First-principles data

Compound; Space group; Case; Functional; Remark; Result
α-Al₂O₃(0001) (hydroxylated, 15.3 μ-OH/nm²); -; ordered monolayer of the aminosilane C6H17NSi (O-H* + R-SiMe2(NMe2) → O-SiMe2R* + HNMe2, R = ethyl), molecular coverage 2.56 nm⁻², 2 per periodic cell; optB88-vdW on rev-vdW-DF2 geometries; "this kind of calculation missed its lab check; such changes were mostly too negative"; work function shift ΔΦ on coating (vacuum-level step, excluding band bending) 0.34 eV
reaction 2 AlH3(N(CH3)3)(g) + 2 MoOCl4(g) → Mo(s) + MoO2Cl2(g) + 2 AlCl3(g) + 2 N(CH3)3(g) + 3 H2(g); -; -; r²SCAN+rVV10//rev-vdW-DF2; this method missed its lab check, putting depositions too far uphill; "ΔE_el for the reaction -5.13 eV; free energy of reaction, ΔG_r, at 200 °C and a partial pressure of 1 bar for each gas -7.79 eV; free energy of reaction, ΔG_r, at 300 °C and a partial pressure of 1 bar for each gas -8.31 eV; free energy of reaction, ΔG_r, at 400 °C and a partial pressure of 1 bar for each gas -8.83 eV"
amorphous SiO₂ surface with an OH density of 4.1 nm⁻²; -; "reaction O-H* + RuO4 → O-RuO3(OH)* at a full inhibitor layer of benzotriazole (bound by benzotriazole + OH* → C6H4N3* + H2O; 2.1 per nm²), 1.45 nm² of surface per supercell"; r²SCAN+rVV10; "one patch of a glass that a learned potential made; the slab has a lower form"; "q_B(reacting H, TS) from Bader charge analysis 0.64 e; q_B(reacting Ru, TS) from Bader charge analysis 2.37 e"
amorphous InGaZnO4 of low density (5.53 g/cm³); -; "O atom (bonded to 3 In and 1 Ga; 2.92 Å from the defect) at an O vacancy (charge 0; the missing O was bonded to 2 In and 1 Ga; nearest metals In at 1.5 Å, Ga at 1.7 Å, In at 2.5 Å, Zn at 3.2 Å and In at 3.5 Å)"; r²SCAN; "such values missed their lab check; a learned potential made the glass"; "¹⁷O quadrupole coupling constant (C_Q) 4.10 MHz; quadrupolar asymmetry 0.60"
diamond-cubic Ge; Fd-3m; interstitial Ge, at the measured lattice, charge +1, spin 1/2, about Cs symmetry, nucleus: Ge with 4 Ge at 2.41 to 2.55 Å, part of the defect and with the most spin; PBEsol on HSE06 geometries; this charge is never the stable one; Voronoi spin population of the atom 0.284 electrons
single Zr atom on Se-deficient freestanding monolayer 1T-PtSe₂, one Se atom removed from the top surface; -; -; HSE06+rVV10 on r²SCAN+rVV10 geometries; "not checked against measurements; may not be converged; assumes that the spin changes freely; leaving the opening costs more"; "energy barrier for penetration through the sheet from above, measured from the landing site 3.82 eV; penetration barrier from below, relative to the landing site 0.25 eV"
process e⁻ + PtO(OH) → PtO⁻ + OH (DEA, gas phase); -; -; B2GP-PLYP-D3(BJ)//ωB97X-D3(BJ); "not checked against measurements; spin-contaminated"; thermodynamic threshold energy at 0 K 1.13 eV
Si (silicon); -; substitutional Sn adjacent to substitutional C, charge 0, C3v symmetry, local vibrational mode: the highest of 2, 2-fold degenerate; HSE06 at r²SCAN's lattice; -; harmonic vibrational frequency (64-site supercell, single k-point) 646 1/cm
gaseous NiCl2(cod)⁻; -; doublet, anion of: dichloro(1,5-cyclooctadiene)nickel; ωB97X-D3(BJ); -; ZPE 5.042 eV
ferroelectric orthorhombic hafnium oxide; -; O monovacancy adjacent to a F atom occupying an O lattice site, most favourable atomic arrangement for each defect charge; r²SCAN; not checked against measurements; "V_rel (q = -1, E_F = VBM) 0.9 Å³; defect relaxation volume in charge state -1 at E_F = E_CBM -0.8 Å³; formation energy shift per percent of tensile biaxial (001) strain, q = -1, at E_F = E_V 3 meV/%; linear coefficient of E_f(ε) for uniaxial stress in the [100] direction, ε > 0 in tension, charge state -1, ε_F at the VBM 25 meV/%"
rutile TiO2 with 1 Gd for Ti and 1 Ta for Ti in 8 formula units; -; lowest arrangement found, stress-free, space group P1, the ideal rutile cell's axes a ≤ b, single domain at 0 K and fixed strain; r²SCAN+rVV10 with PBEsol's Born charges and ε∞; "this method missed its lab check; the cell is polar, so this may be a frozen ferroelectric's response; undoped rutile TiO2 comes out much too soft"; "average static dielectric constant 101; static relative permittivity along the a axis 91.5; b-axis static dielectric constant 118; c-axis static dielectric constant 92.7"
m-zirconia; -; S atom occupying an O lattice site, charge 0, on the O site with 3 Zr at 2.05 to 2.16 Å, atom: O with 4 Zr at 2.10 to 2.27 Å, 4.3 Å from the defect; HSE06 ΔSCF on r²SCAN geometries; such values missed their lab check; "O 1s core-level shift relative to the same site in the perfect crystal 0.27 eV; ΔE_B(O 1s) relative to the perfect-crystal O site average 0.52 eV"